DFT results

1. GaN (space group P6$_3$mc), ordered alloy with cadmium at a site fraction x = 1/8 on the gallium sublattice, hexagonal wurtzite, P3m1-symmetric Ga$_7$CdN$_8$ cell with no net charge, shear deformation in the (10$\bar{1}$0)[$\bar{1}$2$\bar{1}$0] system, otherwise stress-free: HSE06 on r2SCAN geometries (remark: on a coarse k-mesh that may miss the band edges) band gap (from the highest filled to the lowest empty level, so zero if the guest adds carriers, at r2SCAN's highest stress) 0.00 eV
2. WC (space group P$\bar{6}$m2), lithium diffusing by the vacancy mechanism, substitutional on the W site, paired with V_W: PBEsol on r2SCAN geometries (remark: not checked against measurements; activation energies built on it missed their lab check) migration barrier (within the (001) plane) 3.07 eV, upper bound on the migration barrier (in all three dimensions) 4.14 eV, top of the highest hop in which the guest moves (above the lowest guest-vacancy pair) 0.78 eV
3. Al(CH$_3$)Br$_2$ adspecies on the Al termination of Al$_3$Ti(110): rev-vdW-DF2 (remark: this method missed its lab check) adsorption energy (negative if bound) -1.87 eV, formation energy (against Al(s), HBr(g), CH4(g) and H2(g)) -3.38 eV
4. SiHCl3 adsorbed on hydroxylated bixbyite Y2O3(111), with 3.1 bridging OH per nm², coverage 0.52 per nm², reacted: split into SiHCl2 (on O) and Cl (on Y), 1 Si-Cl bond opened: r2SCAN+rVV10 (remark: not checked against measurements; other products may be lower) reactive adsorption energy from the gas (negative if exothermic) -3.52 eV